First-principles data

Li4Zr3S8 (space group P4132) | DFT-r2SCAN | density: 3.19 g/cm³ | energy above competing phases: 5 meV/atom | cohesive energy: 4.87 eV/atom
Tl2CO3 (space group C2/m, no. 12) | r2SCAN+rVV10 | density: 7.60 g/cm³ | energy above competing phases: -170 meV/atom | cohesive energy: 4.74 eV/atom; vs experiment: density 7.11 g/cm³ (monoclinic, 298 K)
LaRhZn (space group Pnma, no. 62) | DFT-r2SCAN | density: 8.25 g/cm³ | energy above competing phases: -16 meV/atom | cohesive energy: 4.32 eV/atom | states at Fermi level: 0.52 per eV per atom
HfSnO4 (space group P2/c) | DFT-r2SCAN | density: 8.27 g/cm³ | energy above competing phases: 29 meV/atom | cohesive energy: 6.30 eV/atom
Ca2Ag12Al5 (space group R-3m, no. 166) | DFT-r2SCAN | density: 7.06 g/cm³ | energy above competing phases: 26 meV/atom | cohesive energy: 3.15 eV/atom | states at Fermi level: 0.26 per eV per atom
ZrIr (space group Cmcm, no. 63) | DFT-r2SCAN | density: 12.87 g/cm³ | energy above competing phases: -122 meV/atom | cohesive energy: 7.36 eV/atom | states at Fermi level: 0.32 per eV per atom
KC4O3N2H4I (space group P21/c, no. 14) | DFT-r2SCAN | density: 2.24 g/cm³ | energy above competing phases: 87 meV/atom | cohesive energy: 4.73 eV/atom
Hf2Zr3Ti (space group P-6m2) | DFT-r2SCAN | density: 8.50 g/cm³ | energy above competing phases: 73 meV/atom | cohesive energy: 5.72 eV/atom | states at Fermi level: 0.73 per eV per atom